Calculated properties

amorphous SiO2 with 4.1 F per nm², etch step (*O)2SiF2 + HF(g) + HF(g) → (*O)SiF3 + *OH + HF(g) (HF breaking the Si-O back bond, with a second HF as the proton's relay; once the site has reacted with 1 HF), at the Si that starts bonded to F at 1.56, F at 1.57, O at 1.60 and O at 1.60 Å, whose 1.60 Å bond breaks, 1.45 nm² cell by rev-vdW-DF2//r²SCAN+rVV10 (remark: not checked against measurements; one patch of a glass that a learned potential made; one site of one small amorphous model; the surface is metastable, as it has a lower form) -> simultaneous adsorption energy of both reactant molecules (below zero when bound) -0.79 eV, reaction energy from separated reactants to separated products -0.63 eV, reaction energy ΔEr (free reactants to adsorbed products, desorption excluded) -1.01 eV, desorption energy of the gas-phase product 0.38 eV